Within DFT (LDA), the (101) surface of Ta2VMo3 (space group P4/mmm) (9.0 Å film) is found to have a density of states within about 0.2 eV of the Fermi level of 0.870 states/eV per atom.